Computed values

With PET-OMat-S (machine-learned potential), we obtain for Ti2Co2Ag (space group Immm) (remark: without LO-TO splitting) a highest-frequency Γ mode without LO–TO splitting of 309 cm^-1.
Calculations on CuAl (space group P6/mmm) with GGA-PBEsol (remark: without LO-TO splitting) yield a highest-frequency Γ mode without LO–TO splitting of 357 cm^-1.
With HSE, we obtain for Li2GeSe3 (space group Imm2) (+2% biaxial strain in the (001) plane) (remark: without LO-TO splitting) a highest-frequency Γ mode without LO–TO splitting of 353 cm^-1.
Calculations on 2Ha-TaSe2 (shear strain of +3.38% between the [1-100] and [0001] directions) with rev-vdW-DF2 (remark: without LO-TO splitting) yield a highest-frequency Γ mode without LO–TO splitting of 259 cm^-1.
With HSE, we obtain for LaCu2InO4 (space group P-3m1) ((0001)-plane biaxial strain: -1.5%) (remark: without LO-TO splitting) a highest-frequency Γ mode without LO–TO splitting of 712 cm^-1.
Calculations on KGaGeSeS3 (space group P1) with r²SCAN (remark: without LO-TO splitting) yield a highest-frequency Γ mode without LO–TO splitting of 384 cm^-1.
With PET-OMAD-S (machine-learned potential), we obtain for InB2N2P (space group I-4m2) (remark: without LO-TO splitting) a highest-frequency Γ mode without LO–TO splitting of 810 cm^-1.
With PET-MAD-S 1.6 (machine-learned potential), we obtain for ordered Sc0.25In0.25Al0.5N (space group P-4m2) (remark: without LO-TO splitting) a highest-frequency Γ mode without LO–TO splitting of 763 cm^-1.